DFT results

Calculations on YbCo2 (Fd-3m) (+3% (001) biaxial strain, out-of-plane dimension fixed) with PBEsol+SOC (remark: 4f moments left out) yield a magnetization M of 0.86 μB/atom.

Calculations on FeRu3Pt8 (C2/m) with r²SCAN (remark: not the ground state; doubtful) yield a magnetization M of 0.52 μB/atom.

Calculations on NbCr3C4 (Pm-3m) with HISS yield a magnetization M of 0.86 μB/atom.

When unstrained MnB2 (P6/mmm) is measured, the saturation moment per atom is 0.19 μB (per Mn atom, corrected for Mn3B4 impurity). Calculations on AlB2-type MnB2 (P6/mmm) (-0.75% uniaxial strain along [1-100]) with r2SCAN+SOC yield a magnetization M of 0.00 μB/atom.

Calculations on LuCo2 (I41/amd) with HISS yield a magnetization M of 0.62 μB/atom.

With PBEsol+SOC, we obtain for Ir2Au (Fd-3m) a magnetization M of 0.00 μB/atom.

Calculations on CsCl-type RhMn with SOGGA11 yield a magnetization M of 2.04 μB/atom.

With WC, we obtain for TiVTa2O8 (Imm2) a magnetization M of 0.25 μB/atom.

Calculations on MnPbO3 (R-3) with DD-RSH-CAM yield a magnetization M of 0.00 μB/atom.

With r2SCAN+rVV10, we obtain for HfMo4Se10 (P-3m1) (using the HfSn4Se10 cell parameters) (remark: doubtful: two programs disagree under rVV10) a magnetization M of 0.54 μB/atom.

With HSE, we obtain for LiPr2S3H (Immm) a magnetization M of 0.57 μB/atom.

Calculations on TaPd2Ni (P4/mmm) (-1.2% biaxial strain parallel to (001)) with r²SCAN yield a magnetization M of 0.20 μB/atom.

With r²SCAN, we obtain for BaSr2NiS2O2 (P1) a magnetization M of 0.25 μB/atom.

Calculations on Sc2MnOs2Sn (P-3m1) with v2-sregTM yield a magnetization M of 0.49 μB/atom.

With LAK, we obtain for BaMnWO6 (P312) (uniaxial strain ∥ [11-20]: +2%, transverse dimensions constant) a magnetization M of 0.33 μB/atom.

With r²SCAN, we obtain for FePd2Cu (P4/mmm) a magnetization M of 0.94 μB/atom.

Calculations on Ba2MnTeO6 (Fm-3m) (-0.75% biaxial strain parallel to (001)) with GGA-PBEsol (remark: not the ground state) yield a magnetization M of 0.50 μB/atom.

Calculations on Sr2MnZnO2S2 (Cm) with HSE yield a magnetization M of 0.00 μB/atom.

Calculations on Ba2RuCdO6 (C2/m) with PBEsol+SOC yield a magnetization M of 0.20 μB/atom.

With SCAN+rVV10, we obtain for VWSe2Te2 (P3m1) a magnetization M of 0.17 μB/atom.

Experimentally, unstrained Mn3Ga (D0_22, I4/mmm) has a saturation moment per atom of 0.1 μB. Calculations on D022-Mn3Ga (I4/mmm) (ε_[001] = -2%, uniaxial) with DFT-LDA yield a magnetization M of 0.45 μB/atom.

Calculations on MnIn2S2Se2 (P1) with M08-HX yield a magnetization M of 0.71 μB/atom.

With mBEEF, we obtain for Rb2MoOBr5 (I4mm) (using the Cs2MoOBr5 cell parameters) a magnetization M of 0.11 μB/atom.

With DFT-LDA, we obtain for CdCuO2 (I-42d) a magnetization M of 0.20 μB/atom.

With r²SCAN, we obtain for Ta2CrMn2Fe (C2/m) (remark: doubtful) a magnetization M of 0.79 μB/atom.

With GGA-PBEsol, we obtain for CeAu2Mg (Fm-3m) a magnetization M of 0.14 μB/atom.

Calculations on Mn2PdGe (P4/mmm) with GGA-PBEsol yield a magnetization M of 1.36 μB/atom.

With r²SCAN, we obtain for Rb2NbMnF6 (Fm-3m) (remark: doubtful: a reported test of magnetic order or of stability may not show what is said of it) a magnetization M of 0.20 μB/atom.

Calculations on UNI (P4/nmm) with rVV10+SOC yield a magnetization M of 0.57 μB/atom.

With AM05+U, we obtain for Na2AuCoO4 (Cm) a magnetization M of 0.00 μB/atom.

With GGA-PBEsol, we obtain for BaMn2Bi2 (I4/mmm) (1.5 GPa) a magnetization M of 0.00 μB/atom.

Calculations on FeNbVO6 (P1) with vdW-DF-C09 yield a magnetization M of 0.44 μB/atom.